Calculations on monoclinic Sn3AsTeSe [No. 11] with r2SCAN+rVV10 yield a theoretical band gap of 0.00 eV.
Calculations on orthorhombic YIrSn [No. 62] with r²SCAN yield a permittivity at 633 nm (ε1) of 2.5 and a permittivity at 633 nm (ε2) of 11.